Simulation summary

- Zr₅CP₃ in P6₃/mcm: r2SCAN Zr 4d electron count per atom (filled states) 3.1, occupied Zr 4d band centre relative to EF -2.94 eV, C 2p electron count per atom (filled states) 3.2, occupied C 2p band centre relative to EF -3.25 eV, P 3p electron count per atom (filled states) 3.7, occupied P 3p band centre relative to EF -4.32 eV
- Sr₃Fe₂ScO₉ in P3̄m1: r²SCAN+U unscreened plasma energy of the conduction electrons 2.23 eV, solar energy absorption of an opaque layer 73 %, fraction of daylight transmitted by a 10-nm-thick film 68 %, hyperbolic bandwidth 0.00 eV, interband ε2 averaged over 800–2500 nm 5.2
- C7H13N5 in P-1: r²SCAN+rVV10 calculated electronic band gap 5.7 eV
- TiPd₅Ge in P4/mmm: r2SCAN ħω_p 2.64 eV, Fermi-surface rms average of vF 3.70 ×10⁵ m/s, interconnect figure of merit ρλ 31.7 ×10⁻¹⁶ Ω m², minimum unscreened plasma frequency 2.54 eV, largest principal plasma frequency 2.69 eV, figure of merit ρλ along the optimal transport axis 30.9 ×10⁻¹⁶ Ω m²
- InTaSe₂ in P6̄m2: r2SCAN theoretical density 8.28 g/cm³
- Na2RuTeO6 in R3: HSE06 calculated minimum direct band gap 2.20 eV
- Ba(SCN)Cl in P2₁/m: r2SCAN a-axis hole effective mass 1.4 m_e, mh* along b 3.8 m_e
- Bi₂Mg₄O₉ in P3̄c1: r2SCAN mh* (ab plane) 7.1 m_e, hole mass parallel to the c-axis 2.8 m_e
- Mg8Pd2Zn in C2/m: r2SCAN hyperbolic bandwidth 0.00 eV, interband ε2 averaged over 800–2500 nm 50
- RbK₂PtO₂ in Pnnm: r2SCAN G-modulus 13.4 GPa, elastic modulus (E) 34.4 GPa, Poisson ratio 0.28, theoretical density 4.66 g/cm³, modulus of hydrostatic compression 25.4 GPa, universal elastic anisotropy (AU) 1.7
- La₂PdAu₃Ge₄ in P4mm: r2SCAN real permittivity ε′ at 633 nm 2.5, ε2 at 633 nm 19
- LaAlF₆ in Fm3̄m: r²SCAN shifted to the HSE06 gap static refractive index n(0) 1.36, optical permittivity ε_opt 1.85, index of refraction at 589 nm 1.37, reciprocal dispersive power 110, energy at which direct absorption first reaches 1 per micrometre 9.40 eV, calculated absorption edge offset above Eg 0.14 eV
- Li₂Cr₃NbO₈ in P6₃mc: r²SCAN+U average volume per atom 10 Å³/atom
- LiAgCo₂F₈ in Cmmm: r²SCAN+U average volume per atom 12 Å³/atom
- C₁₀H₁₅LiO₂S in P1̄: r²SCAN+rVV10 shifted to the HSE06 gap refractive index for 589 nm light polarised at an angle of 27° to the b-axis 1.58, principal refractive index at 589 nm (axis inclined 17° to c) 1.76, refractive index n for 589 nm light polarised nearly normal to the b–c plane 1.79
- VCr4Ga in C2/m: r2SCAN single-crystal elastic constant C44 99.8 GPa, single-crystal elastic constant C55 96.1 GPa, single-crystal elastic constant C66 106 GPa, single-crystal elastic constant C15 -3.9 GPa, single-crystal elastic constant C25 -1.9 GPa, single-crystal elastic constant C35 -2.9 GPa